Computed values

amorphous SiO<sub>2</sub> with 4.1 OH per 100 Å² of surface, WCl5 adsorbed on a full inhibitor layer of acetic acid (bound by AcOH + OH* → C2H3O2* + H2O; 3.4 per nm²), slab cell with a surface area of 1.45 nm² by transition-state theory on rev-vdW-DF2//r²SCAN+rVV10 (remark: not checked against measurements; one patch of a glass that a learned potential made; the slab has a lower form; with estimated vibrations) -> molecular desorption activation energy from the local Arrhenius slope at 400 °C 1.00 eV, log10 of the molecular desorption rate constant in s⁻¹ at 250 °C 7.6, log10 of the molecular desorption rate constant in s⁻¹ at 400 °C 9.8, log10 of the molecular desorption rate constant in s⁻¹ at 550 °C 11.1
amorphous Si<sub>3</sub>N<sub>4</sub>, surface groups: 4.3 NH<sub>2</sub>/nm² + 4.3 NH/nm², trichloro(cyclopentadienyl)hafnium adsorbed on a full inhibitor layer of acetylacetone (enol) (bound by Hacac + NH2* → C5H7O2* + NH3; 3.4 per nm²), less one molecule per cell,, slab cell with a surface area of 1.16 nm² by transition-state theory on rev-vdW-DF2//r²SCAN+rVV10 (remark: not checked against measurements; one patch of a glass that a learned potential made; the slab has a lower form; with estimated vibrations) -> molecular desorption activation energy from the local Arrhenius slope at 250 °C 0.89 eV, log10 of the molecular desorption rate constant in s⁻¹ at 150 °C 10.0, log10 of the molecular desorption rate constant in s⁻¹ at 250 °C 12.1